Simulation summary

| formula | symmetry | case | method | result |
|---|---|---|---|---|
| Rb2CoNiF6 | P4/mmm | - | PBE+U | formation enthalpy -2.64 eV/atom |
| Ni2STe | R3m | -3.6% biaxial strain in the (0001) plane | r2SCAN+rVV10 | electronic density of states near the Fermi level (within about 0.2 eV) 0.510 states/eV per atom; ⟨vF⟩ 5.957 10⁵ m/s |